{"formula": "HfO2/SiO2/(001) Si heterostructure", "case": "O atom (bonded to 1 Si at 1.66 Å and 2 Hf at 2.11 to 2.28 Å; 4.7 Å from the defect's centre; 0.4 Å into the amorphous SiO2 from the SiO2/HfO2 interface nearest the channel's upper face) at an O vacancy (charge 0; 0.5 Å into the amorphous SiO2 from the SiO2/HfO2 interface nearest the channel's upper face) in a stack", "xc": "r²SCAN ΔSCF on HSE06 geometries", "remark": "atoms' shifts narrowly missed their lab check; one small model of the interface; a final state kept from drawing electrons into an empty level", "O 1s BE shift vs. the same atom without the defect [eV]": 1.17}
{"formula": "amorphous InGaZnO4 capped with amorphous HfO2", "case": "O atom (bonded to 3 Hf at 2.03 to 2.07 Å; 2.4 Å from the defect's centre; 1.9 Å into the amorphous HfO2 from the interface) at an O vacancy (charge 0; 1.8 Å into the amorphous HfO2 from the interface) in a stack", "xc": "r²SCAN ΔSCF on HSE06 geometries", "remark": "atoms' shifts narrowly missed their lab check; one small model of the interface; this charge may be bound only by the small cell", "O 1s BE shift vs. the same atom without the defect [eV]": 0.17}
{"formula": "amorphous Ga-Zn mixed oxide with a molar Ga-to-Zn ratio of 2:1", "case": "O atom (neighbours Ga at 1.85 Å (which has 4 O), Ga at 1.92 Å (4 O), Zn at 1.95 Å (3 O); 1.98 Å from the defect) at an O vacancy (charge +2; the missing O was bonded to 2 Ga and 1 Zn; nearest metals Ga at 2.3 Å, Zn at 2.3 Å, Ga at 2.4 Å, Ga at 3.1 Å and Ga at 3.4 Å)", "xc": "r²SCAN ΔSCF", "remark": "not checked against measurements; a learned potential made the glass; without the cell's charged background, about 0.2 eV higher per unit of positive charge", "EB(O 1s) − ⟨EB(O 1s, defect-free film)⟩ [eV]": 0.45}
{"formula": "amorphous oxide with a metal composition of In:Ga:Zn = 1:4:1", "case": "O atom (neighbours Ga at 1.80 Å (which has 4 O), Ga at 2.03 Å (3 O), In at 2.11 Å (5 O); 3.17 Å from the defect) at an O vacancy (charge 0; the missing O was bonded to 1 In and 3 Ga; nearest metals Ga at 1.5 Å, Ga at 2.0 Å, Ga at 2.4 Å, In at 2.5 Å and Ga at 3.2 Å)", "xc": "r²SCAN ΔSCF", "remark": "not checked against measurements; a learned potential made the glass", "EB(O 1s) − ⟨EB(O 1s, defect-free film)⟩ [eV]": -0.27}
{"formula": "amorphous oxide with a metal composition of In:Ga:Zn = 1:1:4", "case": "hydroxyl's O at an O vacancy holding two H (charge +2)", "xc": "HSE06 ΔSCF on r²SCAN geometries", "remark": "a learned potential made the glass; without the cell's charged background, about 0.2 eV higher per unit of positive charge; some sites aren't minima in HSE06", "O 1s BE shift vs. the defect-free film's O mean (average of 6 sites) [eV]": 1.45, "lowest O 1s core-level shift among 6 sites, relative to the mean O 1s binding energy of the defect-free film [eV]": 0.86, "O 1s core-level shift (CLS) from the mean O 1s BE of the defect-free film, maximum across 6 sites [eV]": 1.99}
{"formula": "amorphous In3GaZn2O8 capped with amorphous Al2O3", "case": "O atom (bonded to 1 S at 1.61 Å, 1 Al at 1.93 Å and 1 In at 2.35 Å; bonded to the added S; 1.8 Å into the amorphous In3GaZn2O8 from the interface) at an O vacancy with added S (charge +6; 1.1 Å into the amorphous In3GaZn2O8 from the interface) in a stack", "xc": "HSE06 ΔSCF", "remark": "atoms' shifts narrowly missed their lab check; one small model of the interface; includes a wider rearrangement of the stack; an unsure alignment; atoms move off their sites; the passivant doesn't stay bonded at the defect", "O 1s BE shift vs. the same atom without the defect [eV]": 4.98}
{"formula": "hydroxylated wurtzite ZnO(0001), with 5.6 bridging OH per nm²", "case": "O atom (in C2H7InNO; bonded to H and In) of the adsorbed product of the step O-In(NMe2)2* + H2O → O-In(NMe2)(OH)* + HNMe2 (earlier: In(NMe2)3 monomer binds at O-H and loses NMe2 as HNMe2), coverage 0.92 per nm²", "xc": "HSE06 ΔSCF on r²SCAN+rVV10 geometries", "remark": "not checked against measurements; the slab has an unscreened polarization field; the product may have lower forms", "O 1s CLS relative to O coordinated to 2 H in an isolated H2O molecule [eV]": -5.82}
{"formula": "amorphous ZrO2 on amorphous Al2O3", "case": "O atom (bonded to 3 Zr at 2.00 to 2.14 Å; 2.8 Å from the defect's centre; 4.2 Å into the amorphous ZrO2 from the interface) at an O vacancy (charge 0; 5.6 Å into the amorphous ZrO2 from the interface) in a stack", "xc": "PBEsol ΔSCF on HSE06 geometries", "remark": "atoms' shifts narrowly missed their lab check; one small model of the interface", "O 1s BE shift vs. the same atom without the defect [eV]": -0.05, "O 1s chemical shift due to initial-state effects, relative to the same atom in the defect-free system [eV]": 0.05, "core-hole screening contribution to the O 1s shift with respect to the same atom in the absence of the defect [eV]": -0.10}
{"formula": "Hf0.5Zr0.5O2/SiO2 on Si(001)", "case": "O atom (bonded to 1 H at 0.98 Å, 2 Hf at 2.19 to 2.48 Å and 1 Zr at 2.32 Å; bonded to the added H; 2.1 Å into the amorphous Hf0.5Zr0.5O2 from the SiO2/Hf0.5Zr0.5O2 interface nearest the channel's lower face) at interstitial H (charge +1; 1.4 Å into the amorphous Hf0.5Zr0.5O2 from the SiO2/Hf0.5Zr0.5O2 interface nearest the channel's lower face) in a stack", "xc": "HSE06 ΔSCF", "remark": "atoms' shifts narrowly missed their lab check; one small model of the interface; a final state kept from drawing electrons into an empty level", "O 1s BE shift vs. the same atom without the defect [eV]": 1.90}
{"formula": "orthorhombic Hf0.5Zr0.5O2(100) on amorphous SiO2", "case": "O atom (bonded to 1 Si at 1.64 Å, 1 Hf at 2.16 Å and 1 Zr at 2.21 Å; 3.0 Å from the defect's centre; 0.1 Å into the orthorhombic Hf0.5Zr0.5O2 from the interface) at an O vacancy with added H (charge +1; 0.8 Å into the orthorhombic Hf0.5Zr0.5O2 from the interface) in a stack", "xc": "PBEsol ΔSCF on HSE06 geometries", "remark": "atoms' shifts narrowly missed their lab check; one small model of the interface; the alloy is an ordered stand-in", "O 1s BE shift vs. the same atom without the defect [eV]": 0.32, "O 1s chemical shift due to initial-state effects, relative to the same atom in the defect-free system [eV]": 0.38, "core-hole screening contribution to the O 1s shift with respect to the same atom in the absence of the defect [eV]": -0.06}
{"formula": "amorphous In2O3 capped with amorphous HfO2", "case": "O atom (bonded to 3 Hf at 2.15 to 2.60 Å and 1 In at 2.18 Å; 2.3 Å from the defect's centre; 0.4 Å into the amorphous HfO2 from the interface) at an O vacancy (charge +2; at the interface) in a stack", "xc": "PBEsol ΔSCF on HSE06 geometries", "remark": "atoms' shifts narrowly missed their lab check; one small model of the interface; includes a wider rearrangement of the stack", "O 1s BE shift vs. the same atom without the defect [eV]": 0.53, "O 1s chemical shift due to initial-state effects, relative to the same atom in the defect-free system [eV]": 0.66, "core-hole screening contribution to the O 1s shift with respect to the same atom in the absence of the defect [eV]": -0.13}
{"formula": "amorphous In-Zn oxide (In:Zn = 2:1)", "case": "O atom (neighbours In at 2.07 Å (which has 4 O), In at 2.15 Å (6 O), In at 2.24 Å (6 O), In at 2.30 Å (6 O)), defect-free, quenched sample 3", "xc": "HSE06 ΔSCF on r²SCAN geometries", "remark": "not checked against measurements; a learned potential made the glass", "EB(O 1s) − ⟨EB(O 1s, defect-free film)⟩ [eV]": 0.30}
{"formula": "amorphous In-Ga mixed oxide with a molar In-to-Ga ratio of 1:5", "case": "O atom (neighbours Ga at 1.78 Å (which has 4 O), Ga at 1.79 Å (4 O); 3.26 Å from the defect) at an O vacancy (charge 0; the missing O was bonded to 1 In and 2 Ga; nearest metals Ga at 1.4 Å, In at 2.0 Å, Ga at 2.7 Å, Ga at 2.9 Å and Ga at 3.3 Å)", "xc": "HSE06 ΔSCF on r²SCAN geometries", "remark": "not checked against measurements; a learned potential made the glass", "EB(O 1s) − ⟨EB(O 1s, defect-free film)⟩ [eV]": -1.03}
{"formula": "SiO2 on (001) silicon", "case": "O atom (bonded to 2 Si at 1.63 Å with an angle of 144°; 3.1 Å from the defect's centre; 1.0 Å into the Si from the interface) at a Si dangling bond (backed by three Si, a model of the Pb1 centre) with B in place of the Si (charge -1; spin moment 1 μB; 1.0 Å into the Si from the interface) in a stack", "xc": "HSE06 ΔSCF", "remark": "atoms' shifts narrowly missed their lab check; one small model of the interface; the mean of any spin-split line", "O 1s BE shift vs. the same atom without the defect [eV]": -0.82}
{"formula": "non-crystalline In2O3", "case": "O atom (neighbours In at 2.13 Å (which has 6 O), In at 2.19 Å (6 O), In at 2.25 Å (6 O), In at 2.28 Å (6 O)), sample 7, generated by quenching, no defect introduced", "xc": "LAK ΔSCF on r²SCAN geometries", "remark": "not checked against measurements; a learned potential made the glass", "EB(O 1s) − ⟨EB(O 1s, defect-free film)⟩ [eV]": -0.33}
{"formula": "HfO2 on (001) silicon", "case": "O atom (bonded to 1 B at 1.36 Å and 1 Si at 1.70 Å with an angle of 135°; bonded to the added B; 0.2 Å into the Si from the interface) at a Si dangling bond (backed by two Si and one O) with B in place of the Si (charge 0; 0.9 Å into the Si from the interface) in a stack", "xc": "HSE06 ΔSCF", "remark": "atoms' shifts narrowly missed their lab check; one small model of the interface; includes this model's interface dipole", "oxygen 1s binding energy minus its average over the interior of the amorphous HfO2 lacking the defect [eV]": 1.38}
{"formula": "amorphous In-Ga-Zn oxide (In:Ga:Zn = 2:1:2)", "case": "O atom (neighbours Ga at 1.84 Å (which has 4 O), Zn at 1.99 Å (3 O), In at 2.14 Å (5 O); 2.62 Å from the defect) at an O vacancy with one H 2.3 Å away (charge -1; as H on metal; the missing O was bonded to 2 In and 1 Zn; the metals nearest to the vacant site are In at 1.6 Å, In at 1.8 Å, Zn at 2.3 Å, Zn at 2.8 Å and Zn at 3.3 Å)", "xc": "r²SCAN ΔSCF", "remark": "not checked against measurements; a learned potential made the glass; metals trap two of the electrons, and in HSE06 such forms are almost never as stable as charge +1; without the cell's charged background, about 0.2 eV higher per unit of positive charge", "EB(O 1s) − ⟨EB(O 1s, defect-free film)⟩ [eV]": -0.15}
{"formula": "amorphous In-Zn oxide (In:Zn = 5:1)", "case": "O atom (neighbours In at 2.03 Å (which has 5 O), In at 2.07 Å (5 O), In at 2.13 Å (5 O); 3.86 Å from the defect) at an O vacancy with one H 2.3 Å away (charge -1; as H on metal; the missing O was bonded to 1 In and 2 Zn; the metals nearest to the vacant site are Zn at 1.5 Å, Zn at 1.6 Å, In at 1.8 Å, In at 3.0 Å and In at 3.7 Å)", "xc": "LAK ΔSCF on r²SCAN geometries", "remark": "not checked against measurements; a learned potential made the glass; it may ionize in a larger cell; metals trap two of the electrons, and in HSE06 such forms are almost never as stable as charge +1; without the cell's charged background, about 0.2 eV higher per unit of positive charge", "EB(O 1s) − ⟨EB(O 1s, defect-free film)⟩ [eV]": -0.05}
{"formula": "amorphous Al2O3 with 7.2 OH groups/nm²", "case": "O atom (bonded to C and Hf, and to Al of the surface) of intact adsorbed Hf(OiPr)4, adsorbate coverage of 0.45 per nm²", "xc": "PBEsol ΔSCF on r²SCAN+rVV10 geometries", "remark": "not checked against measurements; one small patch, and a learned potential made the glass; the surface is metastable, as it has a lower form", "core-level O 1s binding-energy shift (relative to O bonded to C and Hf in gaseous Hf(OiPr)4) [eV]": -0.16}
{"formula": "α-cristobalite SiO2 (101) with silanol number αOH = 4.9 nm⁻² (single silanols)", "case": "O atom (in C2H6OSSb; bonded to C and Sb; accepting an H bond from O) of the adsorbed product of the step O-Sb(OEt)2* + H2S → O-Sb(OEt)(SH)* + EtOH (earlier: Sb(OEt)3 binds at O-H and loses OEt as EtOH), adsorbate coverage of 0.61 per nm²", "xc": "PBEsol ΔSCF on r²SCAN+rVV10 geometries", "remark": "not checked against measurements; the product may have lower forms; less sure, as electrons probably drifted into a level that the hole pulls down", "core-level O 1s binding-energy shift (relative to O bonded to C and Sb in gaseous Sb(OEt)3) [eV]": 0.33}
{"formula": "amorphous InGaZn4O7 capped with amorphous HfO2", "case": "O atom (bonded to 2 Zn at 1.97 to 2.04 Å and 1 In at 2.05 Å; 2.8 Å from the defect's centre; 5.5 Å into the amorphous InGaZn4O7 from the interface) at an O vacancy (charge +2; 5.5 Å into the amorphous InGaZn4O7 from the interface) in a stack", "xc": "r²SCAN ΔSCF on HSE06 geometries", "remark": "atoms' shifts narrowly missed their lab check; one small model of the interface; includes a wider rearrangement of the stack", "oxygen 1s binding energy minus its average over the interior of the amorphous InGaZn4O7 lacking the defect [eV]": 0.26}
{"formula": "amorphous HfO2 with 6.7 OH groups/nm²", "case": "O atom (in a molecule with no bond to the surface; bonded to H and S; donating an H bond to O) of intact adsorbed MeSO3H, adsorbate coverage of 0.84 per nm²", "xc": "r²SCAN ΔSCF on r²SCAN+rVV10 geometries", "remark": "not checked against measurements; one small patch, and a learned potential made the glass; at best metastable, as a reacted form is lower", "core-level O 1s binding-energy shift (relative to O bonded to H and S in gaseous MeSO3H) [eV]": -2.60, "initial-state part of the O 1s shift (relative to O bonded to H and S in gaseous MeSO3H) [eV]": -0.84, "final-state (screening) part of the O 1s shift (relative to O bonded to H and S in gaseous MeSO3H) [eV]": -1.76}
{"formula": "amorphous Ga2O3", "case": "O atom (neighbours Ga at 1.86 Å (which has 5 O), Ga at 1.92 Å (6 O), Ga at 1.95 Å (5 O)), defect-free, quenched sample 7", "xc": "HSE06 ΔSCF on r²SCAN geometries", "remark": "not checked against measurements; a learned potential made the glass", "EB(O 1s) − ⟨EB(O 1s, defect-free film)⟩ [eV]": -1.02}
{"formula": "amorphous Ga-Zn mixed oxide with a molar Ga-to-Zn ratio of 1:2", "case": "O atom (neighbours Ga at 1.83 Å (which has 4 O), Ga at 1.99 Å (5 O), Zn at 2.05 Å (4 O), Zn at 2.43 Å (5 O)), sample 6, generated by quenching, no defect introduced", "xc": "HSE06 ΔSCF on r²SCAN geometries", "remark": "not checked against measurements; a learned potential made the glass", "EB(O 1s) − ⟨EB(O 1s, defect-free film)⟩ [eV]": -0.17}